DFT results

InGaAs2(11-20) slab (space group P3m1), 6.3 Å film
functional: optB88-vdW
electron affinity (EA): 4.39 eV

Al2O3(11-20) slab (space group R-3), 9.7 Å film
functional: PBE+D3(BJ)
electron affinity (EA): 3.65 eV
measured: Al2O3 (phase not stated): electron affinity = 1 eV